Computed values

Q: What does rev-vdW-DF2 give for an ordered monolayer of the sulfonic acid C12H26O3S (R-SO3H → RSO3* + H*, R = dodecyl, H* on a surface anion) on bare tetragonal SrTiO3(001), TiO2-ended (packing density 2.2 molecules/nm², 2 per supercell) (remark: this kind of calculation missed its lab check; such changes were mostly too negative)?
A: The coating-induced work function change Δφ from the vacuum level shift under flat-band conditions is 0.49 eV.

Task: estimate the optB88-vdW on rev-vdW-DF2 geometries result for an ordered monolayer of the thiol C8H18S (R-SH → RS* + ½ H2, R = octyl) on pristine Al(111) (packing density 4.15 molecules/nm², 2 per supercell) (remark: this kind of calculation missed its lab check; such changes were mostly too negative; noisy by about 0.05 eV; a thicker slab binds a little more weakly).
Answer: work function change upon coating -0.84 eV

Task: estimate the optB88-vdW on rev-vdW-DF2 geometries result for an ordered monolayer of the carboxylic acid C11H5F17O2 (R-COOH → RCOO* + ½ H2, R = 1H,1H,2H,2H-perfluorodecyl) on pristine Pd(111) (packing density 2.54 molecules/nm², 1 per supercell) (remark: this kind of calculation missed its lab check; r2SCAN+rVV10's magnetism here may be an artefact; such changes were mostly too negative; noisy by about 0.05 eV; without spin, though the layer may be magnetic).
Answer: work function change upon coating -0.41 eV

Task: estimate the r2SCAN+rVV10 on rev-vdW-DF2 geometries result for an ordered monolayer of the thiol C7H8S (R-SH → RS* + ½ H2, R = benzyl) on bare TiN(100) surface (packing density 3.74 molecules/nm², 1 per supercell) (remark: this kind of calculation missed its lab check; such changes were mostly too negative).
Answer: work function change upon coating 1.08 eV

Task: estimate the BEEF-vdW on rev-vdW-DF2 geometries result for an ordered monolayer of the sulfonic acid C18H38O3S (R-SO3H → RSO3* + ½ H2, R = octadecyl) on bare RuAl(110) surface (packing density 3.19 molecules/nm², 2 per supercell) (remark: this kind of calculation missed its lab check; r2SCAN+rVV10's magnetism here may be an artefact; such changes were mostly too negative).
Answer: work function change upon coating -0.84 eV

Task: estimate the r2SCAN+rVV10 on rev-vdW-DF2 geometries result for an ordered monolayer of the amine C4H11N (R-NH2 → RNH2*, R = butyl) on pristine Ti(0001) (packing density 3.85 molecules/nm², 2 per supercell) (remark: this kind of calculation missed its lab check; r2SCAN+rVV10's magnetism here may be an artefact; such changes were mostly too negative; without spin, though the layer may be magnetic).
Answer: work function change upon coating -2.61 eV

Task: estimate the BEEF-vdW on rev-vdW-DF2 geometries result for an ordered monolayer of the thiol C12H26S (R-SH → RS* + ½ H2, R = dodecyl) on bare ZrN(100) (4.77 molecules per nm², 1 per cell) (remark: this kind of calculation missed its lab check; such changes were mostly too negative).
Answer: work function change upon coating 0.97 eV

Task: estimate the rev-vdW-DF2 result for an ordered monolayer of the alkene C20H40 (Ge-H* + R-CH=CH2 → Ge-CH2CH2R*, R = octadecyl) on hydrogen-terminated germanium (111) surface with a single hydrogen atom on every outermost germanium atom (packing density 3.61 molecules/nm², 1 per supercell) (remark: this kind of calculation missed its lab check; such changes were mostly too negative).
Answer: coating-induced work function change Δφ from the vacuum level shift under flat-band conditions -0.70 eV

Q: What does optB88-vdW on rev-vdW-DF2 geometries give for an ordered monolayer of the amine C6H7N (R-NH2 → RNH2*, R = phenyl) on bare GaN(10$\bar{1}$0) surface (packing density 3.04 molecules/nm², 1 per supercell) (remark: this kind of calculation missed its lab check; such changes were mostly too negative; protons moved, so the layer isn't quite the equation's product)?
A: The coating-induced work function change Δφ from the vacuum level shift under flat-band conditions is -1.10 eV.

Q: What does r2SCAN+rVV10 on rev-vdW-DF2 geometries give for an ordered monolayer of the thiol C8H18S (R-SH → RS* + ½ H2, R = octyl) on pristine Ni(111) (packing density 3.85 molecules/nm², 1 per supercell) (remark: this kind of calculation missed its lab check; such changes were mostly too negative)?
A: The work function change upon coating is -1.28 eV.

Q: What does optB88-vdW on rev-vdW-DF2 geometries give for an ordered monolayer of the sulfonic acid C18H38O3S (R-SO3H → RSO3* + H*, R = octadecyl, H* on a surface anion) on bare wurtzite ZnO(10$\bar{1}$0) (packing density 3.98 molecules/nm², 2 per supercell) (remark: this kind of calculation missed its lab check; such changes were mostly too negative)?
A: The coating-induced work function change Δφ from the vacuum level shift under flat-band conditions is -0.12 eV.

Task: estimate the rev-vdW-DF2 result for an ordered monolayer of the phosphonic acid C8H19O3P (R-PO(OH)2 → RPO3* + H2, R = octyl) on pristine Ta(110) (packing density 4.35 molecules/nm², 1 per supercell) (remark: this kind of calculation missed its lab check; such changes were mostly too negative).
Answer: work function change upon coating -2.18 eV